First-principles data

Calculations on Cs2Sc2PaSe6 (C2/m) with HSE06 hybrid DFT yield a computed least direct gap of 1.83 eV.
With r2SCAN meta-GGA, we obtain for MgSc3Zr2N6 (C2/m) a colour CIELAB (L*) of 50, a colour CIELAB (a*) of -5, a colour CIELAB (b*) of -15 and a colour CIELAB (C*) of 16.
With r2SCAN meta-GGA, we obtain for Ca3Pd7Ag2 (R-3m) a states at the Fermi level per eV per atom of its element (Ca 3d) of 0.12, a states at the Fermi level per eV per atom of its element (Pd 4d) of 0.37 and a states at the Fermi level per eV per atom of its element (Ag 4d) of 0.032.
Calculations on Sr2Mo2O5N (Pmmm) with r2SCAN+U yield a mean Bader basin volume (Sr) of 16.1 Å³, a mean Bader basin volume (Mo) of 9.7 Å³, a mean Bader basin volume (O) of 12.5 Å³ and a mean Bader basin volume (N) of 13.4 Å³.
Calculations on Sc4SbTe3 (Cmmm) with r2SCAN+rVV10 yield a nearest neighbours (Sc–Sb) of 2.86 Å and a nearest neighbours (Sc–Te) of 2.93 Å.
Calculations on SrP (P-62m) with r2SCAN+rVV10 yield an electron density of states mass of 0.52 m_e, an effective density of conduction states at 300 K of 9.3e+18 per cm³, a distance to the next conduction band of 0.39 eV, a hole mass of 0.67 m_e, a hole density of states mass of 1.1 m_e and an effective density of valence states at 300 K of 2.8e+19 per cm³.
With r2SCAN meta-GGA, we obtain for Fe10GaAl5 (I422) an electrons per atom (filled shells, Fe 3d) of 6.8, a band centre from the Fermi level (filled shells, Fe 3d) of -2.66 eV, an electrons per atom (filled shells, Ga 4s) of 1.1, a band centre from the Fermi level (filled shells, Ga 4s) of -7.81 eV, an electrons per atom (filled shells, Ga 4p) of 2.8 and a band centre from the Fermi level (filled shells, Ga 4p) of -3.99 eV.
With r2SCAN meta-GGA, we obtain for TaFeIrZn (F-43m) a states at the Fermi level of 0.72 per eV per atom.
With r2SCAN meta-GGA, we obtain for Sc5Ru4In (P4/mmm) a mean Bader charge (Sc) of 1.47 e, a mean Bader charge (Ru) of -1.61 e and a mean Bader charge (In) of -0.93 e.
With r2SCAN shifted to the HSE06 gap, we obtain for spinel MgIn2O4 (Fd-3m) a refractive index at long wavelengths of 1.87, an electronic permittivity of 3.49, a refractive index at 589 nm of 1.91, a Abbe number of 32, an onset of direct absorption at 1 per μm of 4.29 eV and a computed onset above band gap of 0.75 eV.
With r2SCAN meta-GGA, we obtain for Ti3Ru4In (R-3m) a nearest neighbours (Ti–Ru) of 2.55 Å and a nearest neighbours (Ru–In) of 2.73 Å.
Calculations on Ba5SrLa2Fe4O15 (Cc) with r2SCAN+U yield an electrons per atom (filled shells, Ba 5p) of 5.9, a band centre from the valence band top (filled shells, Ba 5p) of -11.26 eV, an electrons per atom (filled shells, La 5d) of 1.2, a band centre from the valence band top (filled shells, La 5d) of -2.66 eV, an electrons per atom (filled shells, La 4f) of 0.2 and a band centre from the valence band top (filled shells, La 4f) of -1.74 eV.
Calculations on Li2Tm3Ge3 (Cmcm) with r2SCAN meta-GGA yield a formation energy of -0.76 eV/atom.
Calculations on YAg2Cl5 (C2/c) with r2SCAN+rVV10 yield a nearest neighbours (Ag–Cl) of 2.59 Å and a nearest neighbours (Y–Cl) of 2.61 Å.
Calculations on Sr2BiCoO6 (I4/m) with r2SCAN+U yield a distance to the next valence band of its spin of 0.21 eV.
With r2SCAN meta-GGA, we obtain for LaTa2Ni9 (R-3m) an interband ε2 (0.5 eV) of 111, an interband ε2 (0.75 eV) of 77, an interband ε2 (1 eV) of 69, an interband ε2 (1.25 eV) of 52, an interband ε2 (1.5 eV) of 44 and an interband ε2 (2 eV) of 29.
With r2SCAN+rVV10, we obtain for C3H9F5OSiTe (P21/c) a formation energy of -0.96 eV/atom.
With r2SCAN+U shifted to the HSE06 gap, we obtain for La3CeO4Cl4 (Pmm2) a refractive index at long wavelengths of 1.92, an electronic permittivity of 3.68, a refractive index at 589 nm of 1.94, a birefringence at long wavelengths of 0.029, a birefringence at 589 nm of 0.030 and a Abbe number of 51.
With r2SCAN meta-GGA, we obtain for V5MoAl2 (P-4m2) a resistivity times mean free path along worst axis of 16.2 ×10⁻¹⁶ Ω m² and a spin polarisation of current of -50 %.
Calculations on CsAlVF6 (Imma) with r2SCAN+U yield an electron mass (along a) of 0.48 m_e, an electron mass (along c) of 0.50 m_e and an electron mass (along b) of 0.51 m_e.
Calculations on Li2GeF6 (P321) with r2SCAN meta-GGA yield a distance to the next valence band of 0.00 eV.
Calculations on CsK3Na2Bi2 (P3m1) with HSE06 hybrid DFT yield a computed least direct gap of 0.44 eV and a computed band gap with spin-orbit coupling of 0.00 eV.
Calculations on NaGe (P21/c) with r2SCAN meta-GGA yield a formation energy of -0.21 eV/atom.
With r2SCAN meta-GGA, we obtain for K6Na15Tl18H (Pm-3) a bulk modulus of 18 GPa.